When aqueous Si-O bond rupture in the Si(NH2)2(OH)-OSiH3 cluster model of Si oxynitride with HF as the etching species (3 additional explicit water molecules, 1 M etchant, associative mechanism) is calculated with DLPNO-CCSD(T)/CBS//B3LYP-D4 plus ωB97M-V/SMD solvation (remark: this method missed its lab check), the ΔGRC relative to isolated reactants (T = 25 °C) is 3.5 kJ mol⁻¹, the relative Gibbs energy of TS1 (Si-O formation, 25 °C, separated reactants taken as zero) is 33.8 kJ mol⁻¹, the free energy of intermediate 1 (adduct) at 25 °C with respect to the separated reactants is 5.1 kJ mol⁻¹, the G_rel of the 2nd TS (2 H transfers, T = 25 °C, zero at isolated reactants) is 22.9 kJ mol⁻¹, the relative Gibbs energy of the adduct INT2 (25 °C, separated reactants as zero) is -1.2 kJ mol⁻¹ and the G(TS3, 3 H transfers) − ΣG(isolated reactants) at 25 °C is 24.3 kJ mol⁻¹. When the aqueous cleavage of the Si-N bond of Si(OH)3-NHSiH3 (a cluster model of silicon nitride) by water (helped by ethylenediamine) (3 further explicit waters, etchant at 1 mol/L, associative path) is calculated with LC-ωPBE-D3(BJ)/SMD//B3LYP-D4 (remark: this method missed its lab check), the ΔGRC relative to isolated reactants (T = 25 °C) is 1.1 kJ mol⁻¹, the relative Gibbs energy of TS1 (Si-O bond forming and H transfer, 25 °C, separated reactants taken as zero) is 52.9 kJ mol⁻¹, the free energy of intermediate 1 (adduct) at 25 °C with respect to the separated reactants is 33.0 kJ mol⁻¹, the Gibbs free energy of the second transition state (H transfer) relative to the separated reactants at 25 °C is 62.8 kJ mol⁻¹, the relative Gibbs energy of the adduct INT2 (25 °C, separated reactants as zero) is 25.1 kJ mol⁻¹ and the Gibbs free energy of TS3 (Si-N bond cleavage) relative to the separated reactants at 25 °C is 30.6 kJ mol⁻¹. When aqueous Si-N bond rupture in the Si(OSiH3)3-NHSiH3 cluster model of Si oxynitride with HF as the etching species (3 additional explicit water molecules, 1 M etchant, associative mechanism) is calculated with r²SCAN-D4/SMD//B3LYP-D4 (remark: this method missed its lab check), the ΔGRC relative to isolated reactants (T = 25 °C) is 28.3 kJ mol⁻¹, the relative Gibbs energy of TS1 (Si-F bond forming and H transfer, 25 °C, separated reactants taken as zero) is 51.5 kJ mol⁻¹, the free energy of intermediate 1 (adduct) at 25 °C with respect to the separated reactants is 44.0 kJ mol⁻¹, the Gibbs free energy of the second transition state (H transfer) relative to the separated reactants at 25 °C is 42.1 kJ mol⁻¹, the relative Gibbs energy of the adduct INT2 (25 °C, separated reactants as zero) is -1.5 kJ mol⁻¹ and the Gibbs free energy of TS3 (Si-N bond cleavage) relative to the separated reactants at 25 °C is 17.8 kJ mol⁻¹. We ran LC-ωPBE-D3(BJ)/SMD//B3LYP-D4 on the aqueous cleavage of the Si-Si bond of SiH2-SiH2 in the ring SiH2(SiH2)3 (a cluster model of amorphous silicon) by F⁻ (3 additional explicit water molecules, 1 M etchant, associative mechanism) (remark: this method missed its lab check) and found that its ΔGRC relative to isolated reactants (T = 25 °C) is 26.4 kJ mol⁻¹, its relative Gibbs energy of TS1 (Si-F formation, 25 °C, separated reactants taken as zero) is 57.8 kJ mol⁻¹, its free energy of intermediate 1 (adduct) at 25 °C with respect to the separated reactants is 50.2 kJ mol⁻¹, its relative Gibbs energy of TS2 (Si-Si cleavage, 25 °C, separated reactants = 0) is 56.6 kJ mol⁻¹, its free energy of intermediate 2, with the bond cleaved and a new group on the centre, relative to the isolated reactants at 25 °C is 50.3 kJ mol⁻¹ and its ΔG(INT3) vs. separated reactants (bond broken, new group on the center, 25 °C) is 52.7 kJ mol⁻¹. When F⁻-induced scission of the Ge-H bond of GeH(GeH3)2-H (a Ge model cluster) in water (3 extra explicit H2O, [etchant] = 1 M, direct route, no adduct) is calculated with ωB97M-V/SMD//B3LYP-D4 (remark: this method missed its lab check), the ΔGRC relative to isolated reactants (T = 25 °C) is 33.6 kJ mol⁻¹, the Gibbs energy of activation Δ‡G from separated reactants (germanium–fluorine bond formation, germanium–hydrogen bond cleavage and hydrogen transfer, T = 25 °C) is 175.8 kJ mol⁻¹ and the Gibbs free energy of the product complex relative to the separated reactants at 25 °C is 54.5 kJ mol⁻¹. We ran LC-ωPBE-D3(BJ)/SMD//B3LYP-D4 on the aqueous cleavage of the Ga-O bond of Ga(OH)2(H2O)-OGa(OH)2(H2O) (a cluster model of Ga2O3) by H3PO4 (3 further explicit waters, etchant at 1 mol/L, a path on which the metal first binds the new group) (remark: this method missed its lab check; includes the metal's uptake of water; the metal may hold too few waters; forms with a further bridge, which can be much lower, were left out) and found that its ΔGRC relative to isolated reactants (T = 25 °C) is -9.3 kJ mol⁻¹, its relative Gibbs energy of TS1 (Ga-O formation, 25 °C, separated reactants taken as zero) is 7.6 kJ mol⁻¹, its ΔG of the intermediate vs. separated reactants (bond intact, new ligand other than H2O on the metal, 25 °C) is -40.0 kJ mol⁻¹, its Gibbs free energy of TS2 (Ga–O bond cleavage) relative to the separated reactants at 25 °C is -9.9 kJ mol⁻¹ and its Gibbs free energy of the product complex relative to the separated reactants at 25 °C is -27.3 kJ mol⁻¹. We ran PBE0-D3(BJ)/SMD//B3LYP-D4 on Ge–H bond cleavage in the germanium cluster model Ge(GeH3)2F-H by HF2⁻ in aqueous solution (3 additional explicit water molecules, 1 M etchant, associative mechanism) (remark: this method missed its lab check) and found that its ΔGRC relative to isolated reactants (T = 25 °C) is 28.1 kJ mol⁻¹, its Gibbs free energy change for forming the intermediate adduct from the separated reactants at 25 °C is 29.7 kJ mol⁻¹, its relative Gibbs energy of TS2 (Ge-H cleavage and H transfer, 25 °C, separated reactants = 0) is 117.8 kJ mol⁻¹ and its Gibbs free energy of the product complex relative to the separated reactants at 25 °C is 16.1 kJ mol⁻¹. When Ge–Ge scission by HF in aqueous media (germanium modeled as the Ge(GeH3)(OH)2–GeH3 cluster) (3 additional explicit water molecules, 1 M etchant, associative mechanism) is calculated with LC-ωPBE-D3(BJ)/SMD//B3LYP-D4 (remark: this method missed its lab check), the ΔGRC relative to isolated reactants (T = 25 °C) is 11.0 kJ mol⁻¹, the free energy of intermediate 1 (adduct) at 25 °C with respect to the separated reactants is 59.5 kJ mol⁻¹, the relative Gibbs energy of TS2 (Ge-Ge cleavage, 25 °C, separated reactants = 0) is 145.7 kJ mol⁻¹, the free energy of intermediate 2, with the bond cleaved and a new group on the centre, relative to the isolated reactants at 25 °C is 139.8 kJ mol⁻¹, the G(TS3, 2 H transfers) − ΣG(isolated reactants) at 25 °C is 140.0 kJ mol⁻¹ and the Gibbs free energy of the product complex relative to the separated reactants at 25 °C is 0.1 kJ mol⁻¹.